DFT results

Compound & Space group & Theory & Formation energy [eV per atom] \\
\hline
cubic perovskite SrNbO3 & Pm-3m & HSE06 hybrid DFT & -2.88 \\